- SnS₂, two-dimensional crystal, +1.5% biaxial strain in its plane: PET-MAD-S 1.6 (machine-learned potential) E_strain 5.272 meV atom⁻¹, average in-plane stress (tensile positive) 1.404 N/m